Task: estimate the r²SCAN+rVV10 result for the band of the O-H stretch of OH bonded to Hf (the higher in wavenumber of 2 such; one mode per cell) at the reacting site after the step Hf-O-H* + Ti(OMe)4 → Hf-O-Ti(OMe)3* + MeOH (earlier: HfCl4 binds at O-H and loses Cl as HCl, then H2O replaces the grafted group's Cl with OH, releasing HCl (three times)) on α-cristobalite SiO2(101) with 4.9 single silanols per nm² (1.6 nm² cell) (remark: not checked against measurements; the product may have lower forms).
Answer: surface-normal component of the infrared intensity per cell 6.5 km/mol